Calculated properties

Calculations on Sn2TiS3Se3 in P3m1 (at 0.5 GPa) with r2SCAN+rVV10 yield a computed band gap of 0.47 eV. Calculations on potassium azide (KN3) in R-3m with DD-r2SCANH yield a computed band gap of 7.84 eV. Calculations on Mo1 N2 Zn1 in P63/mmc with HSEsol yield a computed band gap of 0.94 eV. Calculations on AuN2Te in P-1 with DSH+SOC yield a computed band gap of 1.49 eV. Calculations on Ga2 Ir1 Sc1 in Cmcm (-1.5% axial strain in the [010] direction) with vdW-DF2 (remark: doubtful: it relaxed to a cell whose proportions differ from the given one's by over 8%) yield a computed band gap of 0.00 eV. Calculations on Mg1 S2 Se2 Zn3 in R3m (+0.5% axial strain in the [0001] direction) with DFT-PBEsol yield a computed band gap of 1.40 eV. With hybrid DFT (HSE06), we obtain for Ca4 Hg1 O5 in I4/m a computed band gap of 2.38 eV. Calculations on Pb1 S1 Se1 Sn1 in R3m (under an applied pressure of 2 GPa) with r2SCAN+SOC (remark: doubtful: the gap is so narrow that the bands may be crossed or inverted) yield a computed band gap of 0.07 eV. Calculations on B2 Ba2 Cd1 O6 in C2/m with RS-DDH yield a computed band gap of 6.19 eV. With hybrid DFT (HSE06), we obtain for Au2 Sb1 Si1 in R-3m a computed band gap of 0.00 eV. Calculations on Hg2STe in P-4m2 (+3% biaxial strain in the (001) plane) with DFT-PBEsol yield a computed band gap of 0.00 eV. Experimentally, ZnO0.5S0.5 (alloy) has a band gap of 2.6 eV (film). Calculations on O1 S1 Zn2 in I-42d with hybrid DFT (HSE06) yield a computed band gap of 2.56 eV. With evGW@r2SCAN, we obtain for LiNbO2 in P63/mmc (-1% uniaxial strain along [11-20]) a computed band gap of 2.67 eV. Calculations on ordered Sn0.25Si0.75 in Pmn21 with ωB97X yield a computed band gap of 4.85 eV. With hybrid DFT (HSE06), we obtain for Ba4 Ge1 P1 in P4/mmm (strained +5.4% in shear between [110] and [001]) a computed band gap of 0.00 eV. With HISS+SOC, we obtain for Cl1 Cs5 F4 in C2/m (strained +2.25% in shear between [100] and [010]) a computed band gap of 7.18 eV. With M06, we obtain for sulvanite-type Cu3VTe4 in P-43m a computed band gap of 1.97 eV. As measured, KTaO3 (Pm-3m) has a band gap of 3.6 eV (n-type). Calculations on cubic KTO (-0.75% (110) biaxial strain) with DD-r2SCANH yield a computed band gap of 4.00 eV. With B1WC, we obtain for Cu2ZnSnS4 in I-4 a computed band gap of 1.21 eV. With DFT (r2SCAN), we obtain for ordered Ge0.5Si2.5N4 in F-43m (under an applied pressure of 4 GPa) a computed band gap of 4.17 eV. With DFT (r2SCAN), we obtain for Au1 N1 Ti1 Zr2 in P4/mmm a computed band gap of 0.00 eV. Calculations on Br6 Pd1 Sr1 in R-3 with GW (G0W0@HSE06) yield a computed band gap of 2.86 eV. As measured, SnS2 (P-3m1) has a band gap of 2.21 eV (CdI2 type, indirect, optical absorption). With LDA+SOC, we obtain for 2H-tin(IV) sulfide a computed band gap of 1.29 eV. With DFT-PBEsol, we obtain for Mg1 Se4 Te1 Zn4 in Cm a computed band gap of 1.17 eV.